Computed values

crystal, space group, system, functional, result
NaLiSe, F4̄3m, -, PET-OMat-S (machine-learned potential), "polycrystalline P-wave velocity 3.928 km/s; speed of sound (shear waves, polycrystal) 1.954 km/s; elastic Debye temperature θ_D 230.3 K"
CdTe, -, +1% [001] uniaxial strain, Stillinger-Weber (force field), "E(ε) − E(0) 0.346 meV per atom; σ (uniaxial, tension positive) 0.324 GPa"
ordered Mg₀.₂₅Cd₀.₅Hg₀.₂₅S, Pm, "ε = +2.4% along [001], all other strain components zero", LDA, "E(ε) − E(0) 3.557 meV per atom; σ (uniaxial, tension positive) 1.978 GPa"
ScTi₂B₆, P6/mmm, -, PBEsol, lowest optical phonon frequency at Γ (imaginary shown as negative) 318.6 1/cm; ab-plane electron-phonon resistivity at 300 K 5.707 μΩ-cm; ρ_ph(300 K) along c 7.341 μΩ-cm; EPC constant λ 0.190; electronic mean free path ℓ at 300 K 22.35 nm